Calculated properties

With r2SCAN shifted to the HSE06 gap, we obtain for TeO3 (R-3c) an optical absorption edge at 1 μm⁻¹ (direct transitions only) of 3.37 eV, a theoretical excess of the optical onset over the energy gap of 0.43 eV, an optical absorption edge at 10 μm⁻¹ (direct transitions only) of 4.01 eV, an α at 589 nm (direct transitions only) of 0.00 per μm and a η_max of an ideal 0.5 μm thick solar cell (direct transitions only) of 2.1 %.